Simulation summary

Task: estimate the detailed balance with unit sticking on r2SCAN+rVV10//rev-vdW-DF2 result for Sc(Me-amd)3 adsorbed on Sc/Si-terminated ScSi(010) (axes c < a < b) (Me-amd: N,N'-dimethylacetamidinate) (remark: the same calculation in rev-vdW-DF2 missed its lab check on binding energies).
Answer: log10 of the desorption rate constant in s⁻¹ (200 °C) -21.1, log10 of the desorption rate constant in s⁻¹ (300 °C) -13.4 and log10 of the desorption rate constant in s⁻¹ (400 °C) -8.0

Task: estimate the HSE06 result for P in an interstitial position in orthorhombic MoO$_3$ (atoms exchanged with reservoirs of the pure elements) (remark: a lower state may be missing; not checked against measurements).
Answer: formation energy with Fermi level at valence band top (charge +3) -10.06 eV, formation energy with Fermi level at valence band top (charge +2) -8.23 eV, formation energy with Fermi level at valence band top (charge +1) -5.66 eV and formation energy with Fermi level at valence band top (charge 0) -2.81 eV

Q: What does HISS give for N on Si's site next to S on Si's site in diamond cubic Si (Fd-3m) (net spin 0 μB at charge +1 and 1 μB at charge 0) (remark: depends on the cell's size; such values missed their lab check)?
A: The vertical photoionization energy (electron release from charge 0) is 0.08 eV, the vertical emission energy if radiative (hole capture at charge 0) is 1.34 eV and the vertical photoionization energy (hole release from charge +1) is 1.38 eV.

Q: What does rev-vdW-DF2//r2SCAN+rVV10 give for HBr on the AlN(0001) surface with 3/4 ML OH and 1/4 ML H$_2$O on the top Al atoms (molecular adsorption, coverage 1.00 nm⁻²) (remark: not checked against measurements; the slab has an unscreened polarization field; the surface is metastable, as it has a lower form; at best metastable, as a reacted form is lower in r2SCAN+rVV10)?
A: The adsorption energy (negative if bound) is -0.21 eV.

Task: estimate the r2SCAN on r2SCAN+rVV10 geometries result for a surface Si atom (bonded to O, Si and Ge, and to Cl of the adsorbate; 1.5 Å below the adsorbate-free surface's top heavy atom) beside reacted Cl2 (split into Cl (on Ge) and Cl (on Si)) on dimer-reconstructed Si$_{0.5}$Ge$_{0.5}$(100) bearing OH on Si and H on Ge in all dimers, in an alternating left-right pattern along the row (at a coverage of 0.82/nm²) (remark: one random arrangement of the alloy; other products may be lower).
Answer: Bader charge of Si (ground state) 1.56 e and Bader charge of Si (with the core hole, counting its charge) 0.86 e

Task: estimate the HSE06 on r2SCAN+rVV10 geometries result for monoclinic P21/c HfO$_2$ with 18.8% cation-site Ho doping and 4.69% of O sites vacant for charge compensation (no applied stress, one SQS realization with cell contents Hf$_{26}$Ho$_6$O$_{61}$) (remark: not checked against measurements; 4f levels left out).
Answer: computed band gap (counting any defect levels) 5.39 eV

Task: estimate the harmonic transition-state theory on RPBE//rev-vdW-DF2 result for CH$_3$OH* → CH$_2$OH* + H* on acac-precovered Ir(111) (3.1 acac/nm²) (1.61 nm² cell, acac: acetylacetonate) (remark: the layer has a lower arrangement that the search missed; the search may have missed a lower arrangement of the layer).
Answer: log10 of the forward rate constant in s⁻¹ (200 °C) -10.6, log10 of the forward rate constant in s⁻¹ (300 °C) -6.9, log10 of the forward rate constant in s⁻¹ (400 °C) -4.3 and log10 of the reaction probability per collision from the gas (300 °C, if the layer doesn't block it) -23.7

Q: What does LAK on r2SCAN geometries give for an O atom (bonded to 2 Ga and 2 Zn; 3.55 Å from the defect) at an O vacancy holding one H (charge -1; as H on metal; the missing O was bonded to 1 In, 1 Ga and 1 Zn; nearest metals Ga at 1.8 Å, Zn at 1.9 Å, Zn at 2.5 Å, In at 2.7 Å and Ga at 3.6 Å) in a-InGaZnO (In:Ga:Zn = 2:1:2) (remark: such values missed their lab check; a learned potential made the glass; it may ionize in a larger cell; metals trap two of the electrons, and in HSE06 such forms are almost never as stable as charge +1; the sign means little, as η is near 1)?
A: The quadrupole coupling C_Q of ¹⁷O is 2.30 MHz.

Task: estimate the r2SCAN on HSE06 geometries result for the B-P pair (B$_\text{Si}$–P$_\text{Si}$) in N2 O1 Si2 (No. 36) (charge +1, spin 1/2, about C1 symmetry, nucleus: N with 1 B at 1.66 Å and 2 Si at 1.81 to 1.82 Å, with the most spin) (remark: not fully relaxed).
Answer: quadrupole coupling eQVzz/h of ¹⁴N 3.24 MHz and net spin on the atom (in its Voronoi cell) 0.724 electrons

Q: What does RPBE on r2SCAN+rVV10 geometries give for the Ru(0001)/w-AlN(0001)/Ru(0001) junction in short circuit (N = 16 cation planes, hexagonal close-packed Ru strained to the film, sharp interfaces, monodomain) (remark: the same calculation in r2SCAN+rVV10 missed its lab check; sensitive to the k-mesh; includes any change in the interface's bonding)?
A: The change in the electron barrier on polarization switching (pointing away from the electrode minus toward it) is -0.15 eV.

Q: What does HSE06 on r2SCAN geometries give for the In knock-on in indium phosphide (InP) (No. 216) (15.7 eV transferred to an atom coordinated to 4 P, single event, 144 atoms per cell, 0 K, initial momentum along [0.27 -0.77 1], 48° off the direction to a bonded atom, In lying 4.0 Å downrange at a lateral offset of 1.0 Å) (remark: not checked against measurements)?
A: The potential energy over the perfect crystal's (at the trajectory's highest frame) is 12.32 eV.

Task: estimate the r2SCAN ΔSCF result for an O atom (neighbours Zn at 1.89 Å (which has 4 O), Zn at 1.96 Å (5 O), In at 1.98 Å (5 O); 2.5 Å from the defect) at an O vacancy with one H 3.7 Å away (charge -1; as H on metal; the missing O was bonded to 4 In; the metals nearest to the vacant site are Ga at 1.7 Å, In at 1.7 Å, In at 1.8 Å, In at 3.2 Å and Zn at 3.6 Å) in amorphous In-Ga-Zn oxide (In:Ga:Zn = 4:1:1) (remark: not checked against measurements; a learned potential made the glass; it may ionize in a larger cell; metals trap two of the electrons, and in HSE06 such forms are almost never as stable as charge +1; without the cell's charged background, about 0.2 eV higher per unit of positive charge).
Answer: core-level O 1s binding-energy shift (relative to its element's mean in the defect-free film) -0.70 eV